ScTiNi in P-62m, no. 189, (10-10) surface plane, 3.6 Å film by PBEsol+SOC => surface energy σ 2.03 J m⁻²
Pd2SeS3 in P2_1, no. 4, (1 0 0) surface plane, 11.5 Å film by rev-vdW-DF2 => surface energy σ 0.75 J m⁻²
Nb2Tl5S4Cl9 in Immm, no. 71, Pb substituting for Tl (6-fold site), 1 in 10 by MS0 (remark: doubtful: it includes the strain energy of another functional's geometry) => substitution energy 1.39 eV
MoCr8 in I4/mmm, no. 139, (1 0 1) surface plane, 8.1 Å film by HSE06 => N(E) within ~0.2 eV of EF 0.598 states/eV per atom